1. V4O3F9 (P1, no. 1): r2SCAN+U fully spin-polarised energy range at the top of the valence band 2.55 eV, spin splitting between the conduction band edges 1.05 eV
2. Li4TlMn3Cl12 (P1, no. 1): r2SCAN+U+rVV10 fully spin-polarised energy range at the top of the valence band 0.01 eV, spin splitting between the conduction band edges 2.75 eV
3. BaPu2O4 (Fd-3m): r2SCAN+U fully spin-polarised energy range at the top of the valence band 3.30 eV, spin splitting between the conduction band edges 0.39 eV
4. CeMoO4Cl (Pc, no. 7): r2SCAN+U fully spin-polarised energy range at the top of the valence band 1.82 eV, spin splitting between the conduction band edges 0.00 eV
5. RbLaPuCl6 (P-31c, no. 163): r2SCAN+U fully spin-polarised energy range at the top of the valence band 4.84 eV, spin splitting between the conduction band edges 0.07 eV
6. C18H28CoN6O12 (P-1): r2SCAN+rVV10 fully spin-polarised energy range at the top of the valence band 0.39 eV, spin splitting between the conduction band edges 0.00 eV
7. Na6BiF12 (P-1, no. 2): r2SCAN fully spin-polarised energy range at the top of the valence band 0.03 eV, spin splitting between the conduction band edges 0.39 eV
8. Cm3AsS5Cl2 (Cc): r2SCAN fully spin-polarised energy range at the top of the valence band 0.16 eV, spin splitting between the conduction band edges 0.01 eV